DFT results

| formula | symmetry | method | bulk modulus [GPa] |
|---|---|---|---|
| monoclinic TiVMoSe4 | Cm | DFT (r2SCAN) | 83 |
| monoclinic Na2Bi4O7 | C2/c | DFT (r2SCAN) | 18 |